[DFT-r2SCAN] Y3Sc5 (Pmm2): number of electrons outside the atoms per formula unit = 0.30
[r2SCAN+rVV10] SrEuTe2 (R-3m): DOS at EF = 0.099 per eV per atom
[DFT-r2SCAN] SnGe (P63mc), 119Sn Mössbauer spectroscopy: δIS (Sn, rel. to CaSnO3 or SnO2) = 1.87 mm/s, quadrupole splitting ΔEQ of Sn = -0.08 mm/s, zz component of the Sn electric-field-gradient tensor in its principal axis system = 1.03 ×10²¹ V/m², Sn-site field-gradient asymmetry parameter = 0.00
[DFT-r2SCAN] Sc4PdCuGa2 (R-3m): mean imaginary dielectric constant ε₂ due to interband transitions at wavelengths of 800 to 2500 nm = 21